bare GaAs(110), band of the symmetric N-C stretch of CH3 bonded to N (one mode per cell) at the reacting site after the step SiMe3(NMe2) → SiMe3* + NMe2*, 1.4 nm² cell; DFT-PBEsol (remark: the product may have lower forms); harmonic vibrational wavenumber ν̃: 970 1/cm
otherwise clean (110)-oriented AlAs surface, reaction AsH3(g) + CH3* → AsH2* + CH4(g) (exchange with a surface group; the molecule's H atom bonds to the surface group's C atom, and the rest of the molecule stays on the surface) at a surface Al atom, a neighbouring As bears H, 1.36 nm² cell; transition-state theory on r2SCAN+rVV10 (remark: not checked against measurements); log10 of the rate in s⁻¹ per unoccupied site for gas-phase reactant at 1 Torr crossing the barrier at 400 °C: 1.2; log10 of the rate in s⁻¹ per unoccupied site for gas-phase reactant at 1 Torr crossing the barrier at 550 °C: 1.3; log10 of the rate in s⁻¹ per unoccupied site for gas-phase reactant at 1 Torr crossing the barrier at 700 °C: 1.4; log k (base 10, s⁻¹) referenced to the adsorbed state, T = 400 °C: 5.3; log k (base 10, s⁻¹) referenced to the adsorbed state, T = 550 °C: 6.4; log k (base 10, s⁻¹) referenced to the adsorbed state, T = 700 °C: 7.2